Simulation summary

compound & system & method & remark & Ec − E(+1/-1) between the ground-state sites of the two charge states (q = -1: hydride only) [eV] & defect level +1/-1 below EC (positive = below the CBM), with each charge state at its minimum-energy site [eV] \\
\hline
H interstitial in amorphous InGaZnO4 & sample #6, 168 atoms & HSE06 (relaxed in HSE06) & a learned potential made the glass; not checked against measurements; the RPA puts such levels lower in energy & -0.92 & -0.76 \\